First-principles data

According to LAK on r2SCAN geometries, a Zn atom (bonded to 4 O; 3.16 Å from the defect) at interstitial H (charge -1; as a hydroxyl; nearest metals Zn at 2.2 Å, Zn at 2.3 Å, Zn at 2.4 Å, Zn at 2.5 Å and Zn at 2.8 Å) in a-Ga-Zn-O (cation ratio Ga:Zn = 1:1) (remark: such values missed their lab check; a learned potential made the glass; metals trap two of the electrons; includes a lasting rearrangement of the glass) has a ⁶⁷Zn NMR quadrupolar coupling parameter C_Q of -32.1 MHz.
At the r2SCAN with semicore states level, a Zn atom (bonded to 4 O at 1.88 to 2.06 Å) in a-Ga-Zn-O (cation ratio Ga:Zn = 1:5) (quenched structure 5, no defects) (remark: such values missed their lab check; a learned potential made the glass) shows a ⁶⁷Zn NMR quadrupolar coupling parameter C_Q of 22.8 MHz.
According to HSE06 on r2SCAN geometries, a Zn atom (bonded to 4 O; 3.24 Å from the defect) at an O vacancy holding one H (charge -1; as H on metal; the missing O was bonded to 1 In, 1 Ga and 2 Zn; nearest metals Zn at 1.3 Å, Ga at 1.9 Å, Zn at 1.9 Å, In at 2.6 Å and Ga at 3.2 Å) in amorphous InGaZnO4 (cooled at 3 K/ps) (remark: such values missed their lab check; a learned potential made the glass; it may ionize in a larger cell; metals trap two of the electrons, and in HSE06 such forms are almost never as stable as charge +1) has a ⁶⁷Zn NMR quadrupolar coupling parameter C_Q of -27.9 MHz.
At the LAK on r2SCAN geometries level, a Zn atom (bonded to 4 O at 1.90 to 2.08 Å) in amorphous In-Zn oxide (In:Zn = 1:2) (defect-free, quenched sample 7) (remark: such values missed their lab check; a learned potential made the glass) shows a ⁶⁷Zn NMR quadrupolar coupling parameter C_Q of 39.4 MHz.
According to r²SCAN, a Zn atom (bonded to 3 O and 1 H; to 4 O without the defect; 2.06 Å from the defect) at an O vacancy holding one H (charge +1; as H on metal; the missing O was bonded to 2 Ga and 1 Zn; nearest metals Ga at 1.8 Å, Zn at 2.1 Å, Ga at 2.7 Å, Ga at 3.6 Å and Ga at 3.6 Å) in a-Ga-Zn-O (cation ratio Ga:Zn = 2:1) (remark: such values missed their lab check; a learned potential made the glass) has a ⁶⁷Zn NMR quadrupolar coupling parameter C_Q of 39.5 MHz and a η (EFG) of 0.14.
At the LAK on r2SCAN geometries level, a Zn atom (with a share of the trapped electrons; neighbours O at 2.03, 2.14, 2.21 and 2.49 Å; nearest metal Zn at 2.58 Å; 1.62 Å from the defect) at an O vacancy (charge 0; the missing O was bonded to 3 Zn; nearest metals Zn at 1.6 Å, Zn at 1.7 Å, Zn at 2.1 Å, Zn at 3.0 Å and Zn at 3.0 Å) in amorphous In-Ga-Zn-O (In:Ga:Zn = 1:1:4) (remark: such values missed their lab check; a learned potential made the glass) shows a ⁶⁷Zn NMR quadrupolar coupling parameter C_Q of 17.0 MHz and a η (EFG) of 0.63.
At the r²SCAN level, a Zn atom (bonded to 4 O; 3.25 Å from the defect) at an O vacancy (charge +2; the missing O was bonded to 4 Zn; nearest metals Zn at 1.7 Å, Zn at 2.4 Å, Zn at 2.7 Å, Zn at 2.9 Å and In at 3.1 Å) in amorphous In-Zn oxide (In:Zn = 1:5) (remark: such values missed their lab check; a learned potential made the glass; includes a lasting rearrangement of the glass) shows a ⁶⁷Zn NMR quadrupolar coupling parameter C_Q of -16.1 MHz and a η (EFG) of 0.86.
According to HSE06 on r2SCAN geometries, a Zn atom (bonded to 4 O; 3.28 Å from the defect) at an O vacancy with one H 4.1 Å away (charge -1; as H on metal; the missing O was bonded to 2 In and 2 Zn; the metals nearest to the vacant site are Zn at 1.6 Å, In at 1.8 Å, In at 2.5 Å, In at 3.1 Å and Zn at 3.3 Å) in a-In-Zn-O (cation ratio In:Zn = 1:1) (remark: such values missed their lab check; a learned potential made the glass; metals trap two of the electrons, and in HSE06 such forms are almost never as stable as charge +1) has a ⁶⁷Zn NMR quadrupolar coupling parameter C_Q of 31.8 MHz.
At the HSE06 on r2SCAN geometries level, a Zn atom (bonded to 5 O; 3.51 Å from the defect) at interstitial H (charge +1; as a hydroxyl; nearest metals Ga at 2.4 Å, Ga at 2.5 Å, In at 2.6 Å, Ga at 2.7 Å and In at 3.0 Å) in amorphous In-Ga-Zn oxide (In:Ga:Zn = 1:2:1) (remark: such values missed their lab check; a learned potential made the glass) shows a ⁶⁷Zn NMR quadrupolar coupling parameter C_Q of 11.9 MHz.
At the r²SCAN level, a Zn atom (bonded to 4 O; 3.89 Å from the defect) at an O vacancy holding one H (charge +1; as H on metal; the missing O was bonded to 1 Ga and 3 Zn; nearest metals Ga at 1.7 Å, Zn at 2.2 Å, Zn at 2.3 Å, Zn at 2.6 Å and Zn at 3.4 Å) in a-Ga-Zn-O (cation ratio Ga:Zn = 1:2) (remark: such values missed their lab check; a learned potential made the glass) shows a ⁶⁷Zn NMR quadrupolar coupling parameter C_Q of 23.5 MHz and a η (EFG) of 0.31.
At the r2SCAN with semicore states level, a Zn atom (bonded to 4 O at 1.85 to 2.07 Å) in amorphous In-Ga-Zn-O (In:Ga:Zn = 1:4:1) (quenched structure 7, no defects) (remark: such values missed their lab check; a learned potential made the glass) shows a ⁶⁷Zn NMR quadrupolar coupling parameter C_Q of 41.2 MHz.
According to HSE06 on r2SCAN geometries, a Zn atom (bonded to 4 O; 3.55 Å from the defect) at an O vacancy (charge 0; the missing O was bonded to 3 In and 1 Zn; nearest metals In at 1.7 Å, Zn at 1.8 Å, In at 2.1 Å, In at 2.6 Å and Zn at 3.5 Å) in amorphous In-Ga-Zn-O (In:Ga:Zn = 2:1:2) (remark: such values missed their lab check; a learned potential made the glass) has a ⁶⁷Zn NMR quadrupolar coupling parameter C_Q of 16.4 MHz.
According to LAK on r2SCAN geometries, a Zn atom (bonded to 4 O at 1.97 to 2.01 Å) in amorphous In-Ga-Zn-O (In:Ga:Zn = 3:2:1) (quenched structure 7, no defects) (remark: such values missed their lab check; a learned potential made the glass; the sign means little, as η is near 1) has a ⁶⁷Zn NMR quadrupolar coupling parameter C_Q of 16.6 MHz.
At the r²SCAN level, a Zn atom (bonded to 4 O; 3.81 Å from the defect) at interstitial H (charge -1; as a hydroxyl; nearest metals Zn at 2.4 Å, Ga at 2.4 Å, Ga at 2.6 Å, Ga at 2.8 Å and Zn at 3.1 Å) in amorphous In-Ga-Zn-O (In:Ga:Zn = 1:3:6) (remark: such values missed their lab check; a learned potential made the glass; metals trap two of the electrons, and in HSE06 such forms are almost never as stable as charge +1) shows a ⁶⁷Zn NMR quadrupolar coupling parameter C_Q of 20.6 MHz and a η (EFG) of 0.89.
At the LAK on r2SCAN geometries level, a Zn atom (bonded to 5 O; 3.49 Å from the defect) at an O vacancy (charge 0; the missing O was bonded to 3 In; nearest metals In at 1.9 Å, In at 1.9 Å, In at 2.3 Å, Zn at 3.5 Å and Zn at 3.5 Å) in amorphous In-Ga-Zn-O (In:Ga:Zn = 3:1:2) (remark: such values missed their lab check; a learned potential made the glass; the sign means little, as η is near 1) shows a ⁶⁷Zn NMR quadrupolar coupling parameter C_Q of -7.0 MHz.
According to HSE06 on r2SCAN geometries, a Zn atom (bonded to 4 O; 3.32 Å from the defect) (the lower in coupling of 2 such) at an O vacancy holding one H (charge -1; as H on metal; the missing O was bonded to 2 In and 1 Ga; nearest metals Ga at 1.6 Å, In at 1.7 Å, In at 2.4 Å, Zn at 3.3 Å and Zn at 3.7 Å) in amorphous In-Ga-Zn oxide (In:Ga:Zn = 5:1:6) (remark: such values missed their lab check; a learned potential made the glass; it may ionize in a larger cell; metals trap two of the electrons, and in HSE06 such forms are almost never as stable as charge +1) has a ⁶⁷Zn NMR quadrupolar coupling parameter C_Q of 23.5 MHz.
According to LAK on r2SCAN geometries, a Zn atom (bonded to 4 O at 1.94 to 2.08 Å) in amorphous In-Ga-Zn-O (In:Ga:Zn = 5:1:3) (quenched structure 5, no defects) (remark: such values missed their lab check; a learned potential made the glass) has a ⁶⁷Zn NMR quadrupolar coupling parameter C_Q of 41.4 MHz.
According to HSE06 on r2SCAN geometries, a Zn atom (bonded to 4 O; 2.91 Å from the defect) at interstitial H (charge -1; as a hydroxyl; nearest metals Zn at 2.5 Å, Ga at 2.5 Å, Ga at 2.6 Å, Ga at 2.6 Å and Ga at 2.8 Å) in a-Ga-Zn-O (cation ratio Ga:Zn = 5:1) (remark: such values missed their lab check; a learned potential made the glass; metals trap two of the electrons) has a ⁶⁷Zn NMR quadrupolar coupling parameter C_Q of -49.1 MHz.
At the r²SCAN level, a Zn atom (bonded to 4 O; to 5 O without the defect; 3.30 Å from the defect) at interstitial H (charge -1; as H on metal; nearest metals In at 1.9 Å, In at 2.0 Å, In at 2.2 Å, In at 3.0 Å and Zn at 3.3 Å) in a-In-Zn-O (cation ratio In:Zn = 2:1) (remark: such values missed their lab check; a learned potential made the glass; usually not the lowest form at this charge; includes a lasting rearrangement of the glass) shows a ⁶⁷Zn NMR quadrupolar coupling parameter C_Q of 18.2 MHz and a η (EFG) of 0.39.
According to LAK on r2SCAN geometries, a Zn atom (bonded to 4 O; to 5 O without the defect; 3.75 Å from the defect) at interstitial H (charge -1; as a hydroxyl; nearest metals Zn at 2.2 Å, In at 2.4 Å, In at 2.5 Å, In at 2.7 Å and In at 3.1 Å) in a-In-Zn-O (cation ratio In:Zn = 5:1) (remark: such values missed their lab check; a learned potential made the glass; the structure isn't a minimum in HSE06; it may ionize in a larger cell; metals trap two of the electrons, and in HSE06 such forms are almost never as stable as charge +1; includes a lasting rearrangement of the glass) has a ⁶⁷Zn NMR quadrupolar coupling parameter C_Q of 19.2 MHz.
At the r²SCAN level, a Zn atom (with a share of the trapped electrons; neighbours O at 1.97, 2.00 and 2.01 Å; nearest metal In at 2.65 Å; 2.88 Å from the defect) at an O vacancy holding one H (charge -1; as H on metal; the missing O was bonded to 1 Ga and 3 Zn; nearest metals Ga at 1.8 Å, Zn at 1.9 Å, Zn at 2.5 Å, Zn at 2.9 Å and Zn at 3.3 Å) in amorphous In-Ga-Zn-O (In:Ga:Zn = 2:1:3) (remark: such values missed their lab check; a learned potential made the glass; it may ionize in a larger cell; metals trap two of the electrons, and in HSE06 such forms are almost never as stable as charge +1) shows a ⁶⁷Zn NMR quadrupolar coupling parameter C_Q of 31.2 MHz and a η (EFG) of 0.18.
According to LAK on r2SCAN geometries, a Zn atom (bonded to 4 O at 1.91 to 1.96 Å) in amorphous In-Ga-Zn oxide (In:Ga:Zn = 3:1:1) (defect-free, quenched sample 6) (remark: such values missed their lab check; a learned potential made the glass) has a ⁶⁷Zn NMR quadrupolar coupling parameter C_Q of -15.0 MHz.